Simulation summary

compound & space group & system & theory & average nearest-neighbor distance [Å] & separation of the film's two opposite outermost atomic planes [Å] & shortest interatomic distance d$_{min}$ [Å] \\
\hline
Sn$_2$AuLi$_2$ & I4$_1$/amd, tetragonal & (001) face, 19.6 Å film & r²SCAN & 2.720 & 17.86 & 2.680 \\